crystal & system & theory & remark & result \\
\hline
As_Ni substitutional defect 3.8 Å beneath the Ni-terminated (100) surface of δ-Ni2Si & unit cell with b < a < c, As leaves the site during geometry optimization & rev-vdW-DF2 & a host atom moved far off its site & As z-coordinate relative to the top atoms of the clean slab (positive towards vacuum) -1.87 Å; off-center displacement of As 1.92 Å; distance between As and the closest Ni atom 2.29 Å; distance between As and the closest Si atom 2.53 Å; Bader net atomic charge Q(As) -0.18 e; maximum host-atom displacement 1.25 Å \\
AlCl3 precursor or reactant on an unpassivated monoclinic HfO2(-111) surface & non-dissociative adsorption, θ = 0.76 nm⁻² & ωB97M-V//r2SCAN+rVV10 & not checked against measurements; counts from the monomer, though the vapour can be largely dimers & binding energy to the surface (negative if bound) -3.70 eV \\
single fluorine atom on a pristine suspended single-layer 1H-WS2 membrane & - & r2SCAN+rVV10 & r2SCAN+rVV10 missed the one such barrier measured; the atom probably desorbs more easily than it passes & energy barrier for passing through the sheet from the landing site 3.54 eV \\
ZrFCl2 + Cl⁻ channel of DEA to gaseous ZrFCl3 & - & CCSD(T)//ωB97X-D3(BJ) & not checked against measurements & thermochemical threshold at 0 K 1.41 eV \\
O-for-Bi substitution in a freestanding monolayer of BiOCl & - & r2SCAN+rVV10 + spin-orbit coupling & the same atoms are lower as another defect; one charge is never the lowest in HSE06 (negative U); such values missed their lab check & (2+/+) CTL above the VBM 0.00 eV; (2+/+) CTL below the CBM 2.85 eV; (+2/+1) charge transition level relative to the vacuum level -7.74 eV \\
amorphous oxide of In and Zn in the atomic ratio 5:1 & O atom (bonded to 3 In and 1 Zn; 3.48 Å from the defect) at interstitial H (charge -1; as H on metal; nearest metals Zn at 1.6 Å, In at 1.9 Å, In at 2.9 Å, Zn at 3.1 Å and In at 3.5 Å) & LAK on r2SCAN geometries & such values missed their lab check; a learned potential made the glass; usually not the lowest form at this charge & electric quadrupole coupling constant C_Q of the O-17 nucleus -2.94 MHz \\
AlN & gold dopant on an aluminum site (Au_Al), lowest-energy structure taken separately for each charge & r²SCAN & not checked against measurements & lowest principal elastic dipole moment at charge 0 (positive sign: defect expands the lattice) 9.2 eV; middle principal value of the elastic dipole tensor P_ij at q = 0 (positive = expands the crystal) 11.1 eV; largest principal value of the elastic dipole tensor in charge state 0 (positive for lattice expansion) 16.6 eV \\
single substitutional P impurity in the surface plane of Al(111) & - & r2SCAN+rVV10 on rescaled rev-vdW-DF2 geometries & the same calculation in rev-vdW-DF2 missed its lab check on pure metals & E_subst for P replacing Al, with μ(P) = E(PH3, gas) − (3/2)E(H2, gas) and μ(Al) = E(solid Al) per atom 0.06 eV; segregation energy relative to the equivalent site 4.7 Å below the surface (negative if this site is favored) -0.41 eV \\
Rh(acac)3 adsorbed on Rh(111) precovered with 15.9 Si per nm² & 1.57 nm² cell, acac: acetylacetonate & optB88-vdW//rev-vdW-DF2 & the same calculation in rev-vdW-DF2 missed its lab check on clean surfaces; it binds differently on the clean surface & change in adsorbate binding energy from the clean surface (positive = weakened, negative = strengthened) 1.66 eV \\
bare W(110) & reaction [C5H7O2]* + Mo(cht)(CO)3 → [C5H7O2]Mo(cht)(CO)2* + CO (Mo(cht)(CO)3 = tricarbonyl(cycloheptatriene)molybdenum) at a full inhibitor layer of acetylacetone (enol) (bound by Hacac → C5H7O2* + ½ H2; 2.7 per nm²), 1.48 nm² cell, gas at 10 Pa & transition-state theory on optB88-vdW//r2SCAN+rVV10 & not checked against measurements; a spectator ligand has slipped on or left its metal; from a constrained structure, not a true saddle; the product can fall back, so it assumes a further step that takes 1 s; with estimated vibrations & log10(net TOF / s⁻¹) at 150 °C, without competing reactions -24.6; log10(net TOF / s⁻¹) at 250 °C, without competing reactions -20.8; log10(net TOF / s⁻¹) at 350 °C, without competing reactions -18.2 \\
bare Au(111) & ordered monolayer of the thiol C11H24S (R-SH → RS* + ½ H2, R = undecyl) & optB88-vdW on rev-vdW-DF2 geometries & not checked against measurements; without the metal adatoms that real thiolates bind; without the herringbone reconstruction; a small difference, which magnifies errors & ΔE per added molecule (3.92 → 4.58 molecules/nm², ΔE < 0 favorable) -2.0 eV; ΔE per added molecule (4.58 → 5.49 molecules/nm², ΔE < 0 favorable) -0.8 eV \\
6-atom Au cluster on Ru(0001), with a full layer of H in fcc hollows & before reaction with the surface & r2SCAN+rVV10 & this method missed its lab check; a larger cell may hold a lower, longer shape; rests on an intact structure that is metastable against reacting with the surface & energy of the heaped or upright form less the flat-lying form -0.11 eV \\